With r2SCAN+D3(BJ), we obtain for a neutral Sn vacancy (site 1 of 3) in TiSn3S5Se3 in P1 (24-atom cell) an average outward displacement of the defect's nearest neighbors of -0.209 angstrom and a maximum host-atom displacement of 1.186 angstrom.

With MS0, we obtain for Sc3Ti3FeBiSb in P-6 a net magnetic moment μ of 0.33 μB per atom.

With v2-sregTM, we obtain for the (1 0 0) facet of Pd6Cu2Ge in C2/m (8.0 Å thick film) a theoretical band gap of 0.00 eV.

Calculations on F_S (next to 2 Hf and 1 Sb) in a sheet of HfSbS4 (site fraction 1/24) with r2SCAN yield an a of 3.658 angstrom, a cell parameter along the b axis of 6.545 angstrom, a thickness between the outermost atoms of 3.216 angstrom, an average nearest-neighbor distance at the 3-coordinate dopant site of 2.419 angstrom and a per-atom area change ΔA/A0 of 0.223 %.

With SCAN, we obtain for W3TaNb2Pt6 in C2/m a density of states within about 0.4 eV of the Fermi energy of 0.608 states/eV per atom.

With optPBE-vdW, we obtain for the (0 1 0) facet of LaN2 in C2/c (6.1 Å thick film) (remark: doubtful: it includes the strain energy of another functional's geometry) a surface formation energy of 1.18 J m⁻².

Calculations on Cl_O (2-fold site) in NaCdVO4 in Cmcm (site fraction 1/16) with PBEsol yield a substitution energy of 2.65 eV.

With PBEsol, we obtain for the (10-11) facet of Mn3Sn2 in R-3m (4.5 Å thick film) (remark: not the ground state; doubtful: the cells may be in different spin or electronic states, so their differences needn't come from the stated change) a min. internuclear distance of 2.351 angstrom.